{"compound": "the aqueous cleavage of the Si-O bond of Si(OH)3-OGe(OH)3 (a cluster model of SiGe's oxide) by H2F3⁻", "system": "3 further explicit waters, etchant at 1 mol/L, associative path", "method": "r2SCAN-D4/SMD//B3LYP-D4", "remark": "this method missed its lab check", "overall free-energy barrier ΔG‡ (25 °C, largest climb from the reactants or any earlier minimum) [kJ mol⁻¹]": 41.6, "log10 k (Eyring, per bond, k in s⁻¹, 25 °C, 1 M etchant)": 5.5}
{"compound": "breaking of the Si-N bond by OH⁻(aq) in SiN_x modeled as the cluster SiF3-N(SiH3)2", "system": "4 additional explicit water molecules, 1 M etchant, associative pathway, not the lowest path found", "method": "ωB97M-V/C-PCM//B3LYP-D4", "remark": "this method missed its lab check; rough, as a constrained structure stands in for a saddle; ωB97M-V's Si-N barriers are far below those from measured etch rates", "overall free-energy barrier ΔG‡ (25 °C, largest climb from the reactants or any earlier minimum) [kJ mol⁻¹]": 82.7}
{"compound": "Al–O bond cleavage in AlF2(H2O)-OAl(OH)2(H2O) (a cluster model of Al2O3) by OH⁻ in aqueous solution", "system": "3 additional explicit water molecules, 1 M etchant, hydrolysis", "method": "ωB97M-V/SMD//B3LYP-D4", "remark": "this method missed its lab check; the metal has fewer neighbors than in many solids, so may react far more easily than its film; the metal may hold too few waters; ωB97M-V's barriers on metals are below measured ones; forms with a further bridge, which can be much lower, were left out", "overall free-energy barrier ΔG‡ (25 °C, largest climb from the reactants or any earlier minimum) [kJ mol⁻¹]": 23.3, "log10 k (Eyring, per bond, k in s⁻¹, 25 °C, 1 M etchant)": 8.7}
{"compound": "the aqueous cleavage of the Si-O bond of Si(OH)F2-OSiH3 (a cluster model of SiO2) by HF", "system": "no further explicit waters, etchant at 1 mol/L, an alternative to the lowest path found, associative path", "method": "ωB97M-V/C-PCM//B3LYP-D4", "remark": "this method missed its lab check", "overall free-energy barrier ΔG‡ (25 °C, largest climb from the reactants or any earlier minimum) [kJ mol⁻¹]": 103.5}
{"compound": "water-induced Si-O bond cleavage of the Si(CH2CH2CF3)(OH)2-OSiH3 cluster (low-k film or silane monolayer model) in aqueous solution", "system": "alternative associative route rather than the lowest found, in neat water with 3 additional explicit waters", "method": "ωB97M-V/SMD//B3LYP-D4", "remark": "this method missed its lab check", "overall free-energy barrier ΔG‡ (25 °C, largest climb from the reactants or any earlier minimum) [kJ mol⁻¹]": 103.9}
{"compound": "Si–Ge bond cleavage in SiH2(GeH3)-GeH3 (a cluster model of SiGe) by HF2⁻ in aqueous solution", "system": "no additional explicit waters, 1 M etchant, associative pathway", "method": "ωB97M-V/SMD//B3LYP-D4", "remark": "this method missed its lab check; with so few waters the barrier may be far off; ωB97M-V's barriers for Ge and SiGe are far above those from measured etch rates", "overall free-energy barrier ΔG‡ (25 °C, largest climb from the reactants or any earlier minimum) [kJ mol⁻¹]": 62.2, "log10 k (Eyring, per bond, k in s⁻¹, 25 °C, 1 M etchant)": 1.9, "dilute-limit log k at 25 °C (k = second-order Eyring rate constant per bond in M⁻¹ s⁻¹)": 1.9}
{"compound": "Ge-H bond breaking of GeH2(SiH3)-H, modeling SiGe, by water with the help of NH3 in aqueous medium", "system": "extra explicit H2O: 3, etchant: 1 mol/L, pathway: direct, no adduct", "method": "r2SCAN-D4/SMD//B3LYP-D4", "remark": "this method missed its lab check; ωB97M-V's barriers for Ge and SiGe are far above those from measured etch rates", "overall free-energy barrier ΔG‡ (25 °C, largest climb from the reactants or any earlier minimum) [kJ mol⁻¹]": 128.4, "log10 k (Eyring, per bond, k in s⁻¹, 25 °C, 1 M etchant)": -9.7}
{"compound": "aqueous-phase scission of the germanium–oxygen bond in Ge(OH)3-OGe(OH)3 (a molecular model for GeO2) by H3PO4", "system": "6 additional explicit water molecules, 1 M etchant, associative pathway, not the lowest path found", "method": "PBE0-D3(BJ)/SMD//B3LYP-D4", "remark": "this method missed its lab check; rough, as a constrained structure stands in for a saddle", "overall free-energy barrier ΔG‡ (25 °C, largest climb from the reactants or any earlier minimum) [kJ mol⁻¹]": 42.9}